- amorphous In-Ga oxide (In:Ga = 1:5), O atom (bonded to 1 In and 2 Ga; 2.98 Å from the defect) at interstitial H (charge +1; as a hydroxyl; nearest metals Ga at 2.4 Å, Ga at 2.5 Å, Ga at 2.9 Å, In at 3.0 Å and Ga at 3.1 Å): DFT-r2SCAN (remark: not checked against measurements; a learned potential made the glass; includes a lasting rearrangement of the glass; without the cell's charged background, about 0.2 eV higher per unit of positive charge; with the core hole its sign may differ) O 1s binding energy shift in the initial-state approximation, relative to the O mean in the pristine film 0.22 eV, initial-state O 1s core-level binding energy shift relative to the same atom in the defect-free structure 0.22 eV
- RuCp2 adsorbed on fluorinated anatase TiO2(001), with 4.7 terminal F per nm², non-dissociative adsorption, θ = 0.78 nm⁻²: RPBE-D3//r2SCAN+rVV10 (remark: not checked against measurements; the real surface's reconstruction is left out) adsorption energy, defined as E(adsorbate/surface) − E(surface) − E(free adsorbate) -0.55 eV
- β-Si3N4(0001) with 6.0 NH2/nm² and 6.0 NH/nm², band of the bend of NH bonded to Hf and Si (one mode per cell) at the reacting site before the step N-Hf(NH2)(NEtMe)2* + NH3 → N-Hf(NH2)2(NEtMe)* + HNEtMe (earlier: Hf(NEtMe)4 binds at N-H and loses NEtMe as HNEtMe, then NH3 replaces the grafted group's NEtMe with NH2, releasing HNEtMe), 1.5 nm² per periodic cell: rev-vdW-DF2 (remark: not checked against measurements) infrared band strength per cell for out-of-plane polarisation 110 km/mol
- hydroxylated α-Al2O3(0001), with 15.3 bridging OH per nm², band of the C-C stretch of CH bonded to two C (mixed with the Si-C stretch of C bonded to two C and Si; bend of CH bonded to two C; the 3rd highest in wavenumber of 3 such; one mode per cell) at the reacting site after the step O-H* + SiPh(OMe)3 → O-SiPh(OMe)2* + MeOH, 1.4 nm² cell: rev-vdW-DF2 (remark: such values missed their lab check in r2SCAN+rVV10; the product may have lower forms) vibrational frequency in the harmonic approximation 1108 cm-1